| Crystal | Symmetry | Case | experimental value | Method | Remark | Result |
|---|---|---|---|---|---|---|
| wolframite-type FeWO4 | - | biaxial ε∥ = +0.75%, (001) plane | unstrained FeWO4 (ferberite, P2/c): refractive index 2.4 (at 671 nm) | PBEsol | - | 589 nm reflectivity 28.59 %; 589 nm refractive index 3.151; optical extinction coefficient at a wavelength of 589 nm 0.647; 193 nm refractive index 1.738; optical extinction coefficient at a wavelength of 193 nm 1.391 |
| MgAl2O4 spinel | Fd-3m | -1.5% uniaxial strain along [111] | unstrained MgAl2O4 (cubic spinel, Fd-3m): refractive index 1.72 (ceramic) | r²SCAN | - | 589 nm reflectivity 6.509 %; 589 nm refractive index 1.685; optical extinction coefficient at a wavelength of 589 nm 0.000; 193 nm refractive index 1.982; optical extinction coefficient at a wavelength of 193 nm 0.085 |
| tetragonal AuCu2AsSe4 | P-42m | - | - | r²SCAN | - | 589 nm reflectivity 41.89 %; 589 nm refractive index 2.448; optical extinction coefficient at a wavelength of 589 nm 2.228; 193 nm refractive index 2.010; optical extinction coefficient at a wavelength of 193 nm 1.962 |
| orthorhombic magnesium gallium tin nitride (MgGa2SnN4) | Amm2 | - | - | PBEsol | - | 589 nm reflectivity 20.87 %; 589 nm refractive index 2.635; optical extinction coefficient at a wavelength of 589 nm 0.325; 193 nm refractive index 2.532; optical extinction coefficient at a wavelength of 193 nm 1.578 |
| monoclinic calcium niobium vanadium oxide (CaNbVO6) | Cm | sheared by +4.5% between the [010] and [100] axes | - | PBEsol | doubtful: two programs disagree under PBEsol | 589 nm reflectivity 20.08 %; optical extinction coefficient at a wavelength of 193 nm 1.390 |
| cubic Ir3Sn7 intermetallic | Im-3m | - | - | TM | - | 589 nm reflectivity 55.21 %; 589 nm refractive index 5.195; optical extinction coefficient at a wavelength of 589 nm 2.832; 193 nm refractive index 1.149; optical extinction coefficient at a wavelength of 193 nm 2.696 |
| CuAl3 | P63/mmc | on the lattice of RhAl3 | - | PBEsol | - | 589 nm reflectivity 87.84 %; 589 nm refractive index 1.296; optical extinction coefficient at a wavelength of 589 nm 6.113; 193 nm refractive index 0.475; optical extinction coefficient at a wavelength of 193 nm 2.121 |
| Sr2FeZnO6 | Fm-3m | - | - | TM | - | 589 nm reflectivity 43.37 %; 589 nm refractive index 3.322; optical extinction coefficient at a wavelength of 589 nm 2.188; 193 nm refractive index 1.633; optical extinction coefficient at a wavelength of 193 nm 0.273 |
| tetragonal RuFe8 intermetallic | I4/mmm | - | - | r²SCAN | doubtful | 589 nm reflectivity 65.98 %; 589 nm refractive index 2.923; optical extinction coefficient at a wavelength of 589 nm 4.356; 193 nm refractive index 0.968; optical extinction coefficient at a wavelength of 193 nm 2.266 |
| orthorhombic SnC6Si | Amm2 | uniaxial strain ∥ [010]: +1% | - | r2SCAN+rVV10 | doubtful: the k-mesh, or the interpolation on it, may be too coarse | 589 nm reflectivity 13.04 %; 589 nm refractive index 1.563; optical extinction coefficient at a wavelength of 589 nm 0.787 |
| Zn3Ge | Pmmn | on the lattice of Cu3Ge | - | r²SCAN | - | 589 nm reflectivity 86.39 %; 589 nm refractive index 2.050; optical extinction coefficient at a wavelength of 589 nm 7.137; 193 nm refractive index 0.320; optical extinction coefficient at a wavelength of 193 nm 2.317 |
| rhombohedral Tl3SO3F3 | R3 | - | - | HSE06 | - | 589 nm reflectivity 6.523 %; 589 nm refractive index 1.686; optical extinction coefficient at a wavelength of 589 nm 0.000; 193 nm refractive index 1.451; optical extinction coefficient at a wavelength of 193 nm 0.696 |
| orthorhombic Pd2AuSn intermetallic | Pmmm | cell parameters taken from Pd2CuSn | - | r²SCAN | - | 589 nm reflectivity 61.07 %; 589 nm refractive index 2.720; optical extinction coefficient at a wavelength of 589 nm 3.756; 193 nm refractive index 1.642; optical extinction coefficient at a wavelength of 193 nm 1.792 |
| orthorhombic strontium magnesium tin selenide (SrMgSn2Se4) | Cmmm | biaxial ε∥ = +3%, (100) plane | - | r2SCAN-L | - | 589 nm reflectivity 49.06 %; 193 nm refractive index 1.544; optical extinction coefficient at a wavelength of 193 nm 1.737 |
| tetragonal yttrium cobalt nickel silicide (Y2CoNi4Si3) | P-4m2 | uniaxial strain ∥ [100]: -1% | - | r²SCAN | - | 589 nm reflectivity 55.55 %; 589 nm refractive index 2.569; optical extinction coefficient at a wavelength of 589 nm 3.222; 193 nm refractive index 1.816; optical extinction coefficient at a wavelength of 193 nm 1.770 |
| Ga2Al3B3As8 | P-6m2 | - | - | rev-vdW-DF2 | - | 589 nm reflectivity 35.47 %; 589 nm refractive index 2.414; optical extinction coefficient at a wavelength of 589 nm 1.819; 193 nm refractive index 1.181; optical extinction coefficient at a wavelength of 193 nm 2.251 |